With DFT-r2SCAN, we obtain for NbTiAl [Imma] (on the lattice of NbVAl) a mean distance to the nearest neighbour of 2.652 Å and a mean distance from the Ti site to its 6 nearest neighbours of 2.527 Å.

With DFT-r2SCAN, we obtain for TiTaGe$_2$Si$_2$ [C2, #5] (on the lattice of ZrTiGe2Si2) a mean distance to the nearest neighbour of 2.635 Å and a mean distance from the Ta site to its 10 nearest neighbours of 2.814 Å.

Calculations on Ti2HfN3 [Immm] (on the lattice of Ti2NbN3) with DFT-r2SCAN yield a mean distance to the nearest neighbour of 2.112 Å and a mean distance from the Hf site to its 6 nearest neighbours of 2.168 Å.

Calculations on Pb2Ge3 [Imma] (on the lattice of Sn2Ge3) with DFT-r2SCAN yield a mean distance to the nearest neighbour of 2.548 Å and a mean distance from the Pb site to its 4 nearest neighbours of 2.710 Å.

With DFT-r2SCAN, we obtain for Ti$_6$C [P$\bar{3}$1m, #162] (on the lattice of Ti6N) a mean distance to the nearest neighbour of 2.090 Å and a mean distance from the C site to its 6 nearest neighbours of 2.090 Å.

With DFT-r2SCAN, we obtain for Ag$_3$LiNa$_2$C$_6$ [R32, #155] (+2.25% uniaxial strain along [11-20], other dimensions held) a mean distance to the nearest neighbour of 1.753 Å, a shortest distance from Na to its first shell of neighbours of 2.594 Å and a longest distance from Na to its first shell of neighbours of 2.617 Å.

With DFT-r2SCAN, we obtain for Al$_2$BP$_3$ [I$\bar{4}$m2, #119] (+4.5% shear strain between [110] and [001]) a mean distance to the nearest neighbour of 2.191 Å, a shortest distance from B to its first shell of neighbours of 2.080 Å and a longest distance from B to its first shell of neighbours of 2.126 Å.

Calculations on InPO$_4$ [I4$_1$/amd, #141] (on the lattice of LuPO4) with DFT-r2SCAN yield a mean distance to the nearest neighbour of 1.670 Å and a mean distance from the In site to its 8 nearest neighbours of 2.288 Å.